First-principles data

An Al atom (bonded to 1 O at 1.87 Å and 7 Ti at 2.74 to 3.10 Å; 3.2 Å from the defect's centre; in the electrode's outer plane) at La on Ti's site (0.5 Å outside the electrode's outer plane) in a stack of Ti$_3$AlC(001)/monoclinic HfO$_2$(001)/Ti$_3$AlC(001) was studied in LAK ΔSCF on r2SCAN geometries (remark: atoms' shifts narrowly missed their lab check; one small model of the interface; atoms move off their sites; the stack's own moments are left out), where its Al 2p BE (vs. E$_F$, calibrated to one measured line) equals 72.43 eV.